{"formula": "Imma BaAg2(011) on I41/amd YVO4(100)", "xc": "r2SCAN+rVV10", "remark": "this method failed a lab check: work of separation", "work of interfacial separation [J m-2]": 0.819}
{"formula": "Pb(111) on ZrC(001) (rock salt structure)", "xc": "r2SCAN+rVV10", "work of separation (WoS) [J m-2]": 1.21, "min(W_sep, 2γ_metal) [J m-2]": 0.931, "contact angle [degrees]": 0, "metal–substrate distance [angstrom]": 2.61}
{"formula": "SiB3(110) deposited on KLaO2(0001)", "xc": "r2SCAN+rVV10", "work of interfacial separation [J m-2]": 0.235, "shortest interfacial contact distance [angstrom]": 3.02, "interface dipole potential [eV]": 2.00}
{"formula": "InSb(100) deposited on HgCdTe2(001) [zincblende (100)]", "xc": "r2SCAN+rVV10", "work of interfacial separation [J m-2]": 0.918, "shortest interfacial contact distance [angstrom]": 2.72, "interface dipole potential [eV]": -0.201}